Simulation summary

1. RbTlHg2Se4 [I222]: r2SCAN+rVV10 mean atomic volume 32 Å3/atom
2. orthorhombic LaCaGe₃ [Cmcm]: DFT-r2SCAN mean atomic volume 24 Å3/atom
3. orthorhombic ordered Cs₀.₅Rb₀.₅Li₂Sb [Pmm2]: r2SCAN+rVV10 mean atomic volume 30 Å3/atom
4. hexagonal BiAuAg₆ [P-6m2]: DFT-r2SCAN mean atomic volume 19 Å3/atom
5. KAg2Zn2Cl7 [R32]: r2SCAN+rVV10 mean atomic volume 34 Å3/atom
6. tetragonal Bi₃Sr₆O₂ [I4/mmm]: r2SCAN+rVV10 mean atomic volume 31 Å3/atom
7. monoclinic LuI₃O₉ [P2₁/c]: DFT-r2SCAN mean atomic volume 15 Å3/atom
8. SrAg2Zn2 [I4/mmm]: DFT-r2SCAN mean atomic volume 22 Å3/atom